DFT results

RPBE run on Ti solute at the fcc Rh Σ7 (321)[-111] STGB, segregant areal density 1.23 nm^-2 (remark: the same calculation in r2SCAN missed its lab check; the solute's site lies off the boundary plane) finished: impurity segregation energy at its preferred segregation site, relative to its preferred site in bulk rhodium (negative if bound) = -0.03 eV